We ran DFT (r2SCAN) on the (010) facet of TiMo<sub>3</sub>N<sub>2</sub> (Imm2) (4.2-Å-thick slab) and found that its density of states within about 0.2 eV of the Fermi level is 0.639 states/eV per atom.
When the (001) facet of Ta<sub>4</sub>InTe<sub>4</sub>Se<sub>4</sub> (F-43m) (11.0-Å-thick slab) is calculated with DFT (PBEsol), the density of states within about 0.2 eV of the Fermi level is 0.367 states/eV per atom.
We ran DFT (r2SCAN) on the (001) surface of Ni3Sn2Sb2 (C2/m) (5.0 Å film) and found that its density of states within about 0.2 eV of the Fermi level is 0.556 states/eV per atom.
We ran DFT (LDA) on a (001)-oriented slab of WSi<sub>2</sub> (slab thickness of about 8 Å) and found that its density of states within about 0.2 eV of the Fermi level is 0.636 states/eV per atom.
We ran DFT (PBE) on a (010)-oriented slab of TiSi (slab thickness of about 8 Å) and found that its density of states within about 0.2 eV of the Fermi level is 0.869 states/eV per atom.
When the (101) facet of PtSi<sub>4</sub> (P4/nbm) (3.6-Å-thick slab) is calculated with DFT (PBEsol) (remark: doubtful), the density of states within about 0.2 eV of the Fermi level is 0.271 states/eV per atom.
We ran DFT (PBE) on the (001) facet of beta-FeB (4.0-Å-thick slab) and found that its density of states within about 0.2 eV of the Fermi level is 0.371 states/eV per atom, its spin polarisation near the Fermi level is -42.01 % and its largest spin moment on one atom is 2.345 μB.
We ran DFT (PBEsol) on the (11-20) surface of Hf4Al2CN (P-3m1) (6.4 Å film) and found that its density of states within about 0.2 eV of the Fermi level is 0.575 states/eV per atom.
We ran DFT (LDA) on a nanosheet of CdI2-type PtSe<sub>2</sub> (N = 3 layers) (remark: doubtful) and found that its density of states within about 0.2 eV of the Fermi level is 0.191 states/eV per atom.
When a (001)-oriented slab of Ag<sub>2</sub>Al<sub>3</sub> (approximately 10 Å thick, indexed in the unit cell of the ordered structure) is calculated with DFT (PBE) (remark: doubtful), the density of states within about 0.2 eV of the Fermi level is 0.406 states/eV per atom.
We ran DFT (PBEsol) on the (111) surface of TaRu3 (Pm-3m) (8.9 Å film) and found that its density of states within about 0.2 eV of the Fermi level is 1.036 states/eV per atom.
We ran DFT (PBE) on the (10-10) facet of NiAu (R-3m) (4.9-Å-thick slab) and found that its density of states within about 0.2 eV of the Fermi level is 1.389 states/eV per atom, its spin polarisation near the Fermi level is -73.69 % and its largest spin moment on one atom is 0.804 μB.